DFT results

Task: estimate the r²SCAN with a full core hole result for an O atom (neighbours Zn at 1.97 Å (which has 4 O), Zn at 2.03 Å (4 O), In at 2.05 Å (4 O), Zn at 2.05 Å (4 O)) in amorphous In-Zn-O with In:Zn = 1:2 (no defects, quench #5, broadening = 1 eV, energy calibrated to expt. ZnO peak) (remark: not checked against measurements; a learned potential made the glass).
Answer: oxygen K-edge photoabsorption cross section at peak 1 of 2 0.99 Mb and O K-edge absorption cross section at the 2nd of 2 peaks 0.81 Mb

Task: estimate the r²SCAN with a full core hole result for an O atom (neighbours Ga at 1.95 Å (which has 5 O), In at 2.07 Å (5 O), In at 2.07 Å (6 O)) in amorphous InGaZnO4 with a low mass density of 5.24 g cm⁻³ (no defects, quench #6, broadening = 1 eV, energy calibrated to expt. ZnO peak) (remark: not checked against measurements; a learned potential made the glass).
Answer: oxygen K-edge photoabsorption cross section at peak 1 of 4 0.90 Mb, O K-edge absorption cross section at the 2nd of 4 peaks 0.72 Mb, photoabsorption cross-section σ at the 3rd of 4 O K-edge peaks 0.66 Mb and O K-edge absorption cross section at the 4th of 4 peaks 0.66 Mb

Q: What does r²SCAN with half a core hole give for an O atom (neighbours Zn at 2.05 Å (which has 4 O), In at 2.15 Å (6 O), In at 2.17 Å (6 O), In at 2.20 Å (3 O); 3.39 Å from the defect) at an O vacancy (charge 0; the missing O was bonded to 1 In and 2 Ga; nearest metals In at 1.5 Å, Ga at 1.7 Å, Ga at 2.8 Å, Zn at 3.2 Å and Zn at 3.3 Å) in amorphous multicomponent oxide with In, Ga and Zn cations in a mole ratio of 2:1:1 (broadened by 1 eV, energy scale aligned to the experimental peak of ZnO) (remark: not checked against measurements; a learned potential made the glass)?
A: The oxygen K-edge photoabsorption cross section at peak 1 of 4 is 1.00 Mb, the O K-edge absorption cross section at the 2nd of 4 peaks is 1.02 Mb, the photoabsorption cross-section σ at the 3rd of 4 O K-edge peaks is 0.78 Mb and the O K-edge absorption cross section at the 4th of 4 peaks is 0.39 Mb.

Task: estimate the LAK with a full core hole on r²SCAN geometries result for an O atom (neighbours Ga at 1.80 Å (which has 4 O), Zn at 1.91 Å (4 O), Zn at 1.92 Å (4 O)) in amorphous Ga-Zn-O with Ga:Zn = 1:2 (no defects, quench #5, broadening = 1 eV, energy calibrated to expt. ZnO peak) (remark: not checked against measurements; a learned potential made the glass).
Answer: oxygen K-edge photoabsorption cross section at peak 1 of 2 0.74 Mb and O K-edge absorption cross section at the 2nd of 2 peaks 0.91 Mb